First-principles data

Calculations on GaPt$_6$La$_2$ (space group C2/m) with r2SCAN yield a D(E$_F$) with spin-orbit interaction of 0.42 per eV per atom. With r2SCAN, we obtain for Sn$_4$RhNiSr$_2$ (space group Amm2) a D(E$_F$) with spin-orbit interaction of 0.40 per eV per atom. Calculations on Ir$_4$Ca$_2$Ge$_3$As (space group P$\bar{4}$m2) with r2SCAN yield a D(E$_F$) with spin-orbit interaction of 0.39 per eV per atom. Calculations on Al$_3$AuRh$_2$ (space group P4/mmm) with r2SCAN yield a D(E$_F$) with spin-orbit interaction of 0.26 per eV per atom.